Formula; Symmetry; System; Theory; Remark; Formation energy E_f [eV]
rhombohedral Mg₂Pb₅S₄Se₃; R3m, No. 160; Seᵢ[0], 42-atom cell, from the pure elements; DFT-PBEsol; -; 1.55
cubic As₄Pa₃; I4̄3d, No. 220; V_As[0], 28-atom cell, As-rich; TM; doubtful: it includes the strain energy of another functional's geometry; 3.53
In7N2PAs4; Imm2; neutral N vacancy (site 1 of 2), 28-atom cell, from the pure elements; DFT-PBEsol; -; 0.07
orthorhombic PtRh₂Y₅; Fmmm, No. 69; Y_Rh[0], 32-atom cell, from the pure elements; DFT-HSE06; doubtful: it includes the strain energy of another functional's geometry; 4.76
YAuIn; P31m; neutral Au-on-Y antisite, 27-atom cell, from the pure elements; DFT-r2SCAN; -; 2.63
tetragonal Ca₂NSbZn; P4/mmm, No. 123; V_Ca[0], 30-atom cell, from the pure elements; DFT-r2SCAN; -; 3.37
tetragonal Ba₄CaF₁₀; I4/m, No. 87; V_Ba[0], 30-atom cell, from the pure elements; optB88-vdW; doubtful: it includes the strain energy of another functional's geometry; 14.33
monoclinic Hf₂S₈SnV; P2/m, No. 10; Vac_S[0] (next to 1 Hf and 2 V), 36-atom cell, from the pure elements; HSE06+D3(BJ); doubtful: it includes the strain energy of another functional's geometry; 1.19